Simulation summary

## cubic BN (F-43m) containing 5.3×10²¹ cm⁻³ substitutional C on B sites (6.25% site fraction), neutral dopants in a periodic supercell, lattice constants fixed at the undoped r2SCAN values, 3m site symmetry, without SOC
TASK on r2SCAN geometries results
remark: not checked against measurements; the valence band edge is ill-defined
mean energy of the minority-spin C p level in the conduction band (above the valence band edge): 5.84 eV
bottom of the minority-spin C p level in the conduction band (above the valence band edge): 5.10 eV
top of the minority-spin C p level in the conduction band (above the valence band edge): 6.10 eV
filling of the minority-spin C p level in the conduction band: 0.0 %
share on C of the minority-spin C p level in the conduction band: 43 %